- zincite (zinc oxide), complex of a Li atom occupying a Zn lattice site and a S atom occupying an O lattice site, charge 0, spin 1/2, about Cs symmetry, nucleus: Zn with 3 O at 1.93 to 1.95 Å and 1 S at 2.30 Å, 2.3 Å from the atom with the most spin: r²SCAN on HSE06 geometries (remark: this charge is never the stable one) ⁶⁷Zn quadrupolar coupling constant CQ 16.9 MHz, Voronoi spin population of the atom 0.014 electrons